LAK on r²SCAN geometries run on low-density non-crystalline InGaZnO4 (mass density 4.75 g/cm³), Zn atom (bonded to 4 O; 3.96 Å from the defect) at an O vacancy holding two H (charge 0; as two H on metals; the missing O was bonded to 2 In and 1 Ga; nearest metals Ga at 1.7 Å, In at 2.0 Å, In at 2.4 Å, Ga at 3.3 Å and Zn at 3.8 Å) (remark: such values missed their lab check; a learned potential made the glass) finished: ⁶⁷Zn quadrupole coupling C_Q (eQV_zz/h) = -18.2 MHz